Compound  Symmetry  Case  Functional  Result
KBaSeI  #123  -  PBEsol  softest optical mode frequency at q = 0 (negative if unstable) 35.86 cm-1; average high-frequency dielectric constant 4.310; mean κ_lat (T = 300 K) 2.767 W/(m K); κph(300 K) perpendicular to the c axis 3.160 W/(m K); phonon thermal conductivity along the c-axis at 300 K 1.980 W/(m K); average lattice thermal conductivity of the isotopically pure crystal at 300 K 2.775 W/(m K)
K4SeSO6  P3m1  -  HSE06+BSE  lowest direct exciton binding energy 2.029 eV; lowest dipole-allowed exciton energy 4.158 eV; refractive index n at 589 nm with electron-hole interaction 1.728
AlBP₂  #115  biaxially strained by +1% in the (001) plane  r2SCAN  out-of-plane strain ε⊥ for the (001) orientation -0.584 %
Ti₂S  #164  -  GFN1-xTB (tight binding)  average DOS within approximately ±0.2 eV of the Fermi level 2.703 states/eV per atom; average electron speed at the Fermi level 0.674 10⁵ m/s